DFT results

derived from HSE06, and from the study of self-trapping (r²SCAN, with the carrier's self-interaction removed), with any spin-orbit correction run on wolframite-type MgWO4 in P2/c finished: calculated bandgap with any SOC correction, minus the depth of the electron polaron level = 3.62 eV
DFT (r2SCAN) run on tetragonal Sc2CoIr5B2 in P4/mbm, No. 127, no spin finished: mean atomic volume = 13.0 A^3/atom
r²SCAN+rVV10 run on monoclinic RbCdBr3 in C2/c, No. 15 finished: mean atomic volume = 32.2 A^3/atom
DFT (r2SCAN) run on orthorhombic Y2(SeO4)3 in Pbcn, No. 60 finished: ΔHf = -1.72 eV atom⁻¹
DFT (r2SCAN) run on fcc Ir (211) surface finished: WF = 5.29 eV [experiment: Ir (Fm-3m): work function 5.67 eV (one particular crystal face)]
r²SCAN+rVV10 run on BeGeSb2 in I-42d finished: net spin moment = 0.00 μ_B/atom
RPBE run on monoclinic Pd4B (001) surface in C2/c, No. 15 finished: WF = 4.82 eV
r²SCAN+rVV10 run on orthorhombic Sr2SiSe4 in Ama2, No. 40 finished: net spin moment = 0.00 μ_B/atom